DFT results

compound; symmetry; method; optical permittivity ε_opt; phonon contribution to the static permittivity; refractive index (RI); birefringence δ; reflectivity below the band gap; electronic polarisability [Å³ per formula unit]
orthorhombic CsFe2Se3; Cmcm; r2SCAN+rVV10 and HSE06; 6.01; 2.35; 2.45; 0.601; 0.177; 24.6